{"compound": "Ba2H2O2BrCl", "space_group": "P3m1", "system": "1 + 1 superlattice", "method": "MACE-MPA-0 (machine-learned potential)", "mean atomic volume [A^3/atom]": 23.9}
{"compound": "Pd3CuAgSb", "space_group": "#47", "system": "1:1 superlattice", "method": "PET-MAD-S 1.6 (machine-learned potential)", "mean atomic volume [A^3/atom]": 15.8}
{"compound": "Hf2Ti2PdCu", "space_group": "#65", "system": "1:1 superlattice", "method": "r2SCAN meta-GGA", "DOS near E_F (about ±0.4 eV) [states/eV per atom]": 0.644}
{"compound": "neptunyl difluoride (NpO2F2)", "system": "two-dimensional (2D) nanosheet", "method": "PBEsol+U+SOC", "electron affinity (EA) [eV]": 6.54}
{"compound": "PdPtSi", "space_group": "P4/nmm", "method": "MN12-SX", "DOS near E_F (about ±0.4 eV) [states/eV per atom]": 0.168}
{"compound": "HgCdS2", "space_group": "Cm", "method": "r2SCAN meta-GGA", "formation energy from the elements [eV/atom]": -0.49}
{"compound": "NaCaCl3", "space_group": "#161", "method": "r2SCAN meta-GGA", "electron band mass [mₑ]": 0.43}
{"compound": "Hg4SeTe3", "space_group": "#156", "method": "Stillinger-Weber (force field)", "G_H [GPa]": 15.24, "Hill Young's modulus E_H [GPa]": 41.03, "elastic stiffness coefficient c11 [GPa]": 66.01, "elastic stiffness coefficient c12 [GPa]": 35.38, "elastic stiffness coefficient c13 [GPa]": 31.89, "elastic stiffness coefficient c33 [GPa]": 68.98}